Simulation summary

Q: What does HSE give for Ti substituting for Zn in MgZn$_7$Se$_8$ (F-43m) (chemically ordered alloy, 4b site, 4 Se neighbors, mean bond length 2.47 Å) (remark: this method missed its lab check on levels)?
A: The FWHM at 300 K of the luminescence from hole capture by a centre of charge 0 is 0.31 eV.

Q: What does PBEsol ΔSCF on r2SCAN+rVV10 geometries give for a P atom (bonded to 3 Cl, and to Ru of the surface) of intact adsorbed PCl3 on Ru(0001)-p(2×2)-O (θ = 1/4, hcp sites) (adsorbed at a surface density of 0.99 × 10¹⁴ per cm²) (remark: its lab check passed, but had no case like this; at best metastable, as a reacted form is lower)?
A: The P 2p3/2 binding energy (referenced to the Fermi level, calibrated to one measured line) is 132.01 eV.